Calculated properties

Crystal	Case	Functional	Remark	Relative permittivity normal to the film between −1 and +1 MV/cm	out-of-plane polarization change ΔP⊥ under an applied field of 1 MV/cm [μC/cm²]	out-of-plane Wst at 1 MV/cm [J/cm³]
RP Sr2ZrO4	(001) film at -2% biaxial strain, space group Pbca, the ideal Ruddlesden-Popper cell's axes a ≤ b, single domain at 0 K and fixed strain	DFT-LDA	not checked against measurements	14.2	1.17	0.59
RP Sr4Ti3O10	(001) film at +1% biaxial strain, space group Fmm2, the ideal Ruddlesden-Popper cell's axes a ≤ b, single domain at 0 K and fixed strain	DFT (PBEsol)	the same calculation in r2SCAN+rVV10 missed its lab check; functionals disagree on whether it's polar; the cell is polar, so this may be a frozen ferroelectric's response; its symmetry isn't settled	35.1	3.02	1.51